Computed values

At the r²SCAN+U level, CoSi(BO3)2 [R-3] shows a mean Co spin magnetic moment including the spin polarization it induces of 3 μ_B.
At the r2SCAN meta-GGA level, Ba2AuAl2 [C2/c] shows a mean atoms-in-molecules (AIM) basin volume for Ba of 31.4 Å3, a mean atoms-in-molecules (AIM) basin volume for Au of 41.5 Å3 and a mean atoms-in-molecules (AIM) basin volume for Al of 25.2 Å3.
According to r²SCAN+rVV10, orthorhombic LaI$_{3}$ [Cmcm] has a mean atoms-in-molecules (AIM) basin volume for La of 22.6 Å3 and a mean atoms-in-molecules (AIM) basin volume for I of 44.5 Å3.
According to r²SCAN shifted to the HSE06 gap, alpha-Ca(BH$_{4}$)$_{2}$ [Fddd] has a long-wavelength limit of the optical refractive index n$_{∞}$ of 1.62, an ε$_{∞}$ of 2.61, a refractive index n (λ = 589 nm) of 1.64, an optical birefringence (λ → ∞) of 0.023, a double refraction for 589 nm light of 0.026 and a ν$_{d}$ of 43.
At the r2SCAN meta-GGA level, Sr2Rh4Ga3Sn [P-4m2] shows an unscreened free-carrier plasma energy ħω_p of 3.85 eV, an unscreened plasma energy (minimum over polarisation directions) of 2.81 eV, a lowest volume plasmon energy E$_{p}$ of 12.52 eV, a plasmonic quality factor −ε$_{1}$/ε$_{2}$ at 633 nm of 0.35, a solar absorptance of an opaque sample of 37 % and a VLT (10 nm film) of 29 %.
At the r²SCAN+rVV10 shifted to the HSE06 gap level, monoclinic C$_{5}$H$_{12}$ClN [P2$_{1}$/c] shows a long-wavelength limit of the optical refractive index n$_{∞}$ of 1.64, an ε$_{∞}$ of 2.69, a refractive index n (λ = 589 nm) of 1.67, an optical birefringence (λ → ∞) of 0.094, a double refraction for 589 nm light of 0.121 and a ν$_{d}$ of 31.
At the r²SCAN+rVV10 level, orthorhombic RbZnBr$_{3}$ [Cmc2$_{1}$] shows an electron effective mass m$_{e}$* along the a direction of 0.29 m_e, an electron mass parallel to the b-axis of 0.37 m_e and an electron mass parallel to the c-axis of 0.43 m_e.
At the r²SCAN+rVV10 shifted to the HSE06 gap level, Tl4SnSe4 [P21/c] shows a calculated onset–gap separation (E$_{onset}$ − E$_{gap}$) of 0.15 eV, a direct-transition absorption onset at α = 10 × 10⁴ cm⁻¹ of 2.05 eV, a linear absorption coefficient (direct transitions, 589 nm) of 12 per μm and an ideal solar cell efficiency for a 0.5 μm thick absorber with direct absorption only of 24.4 %.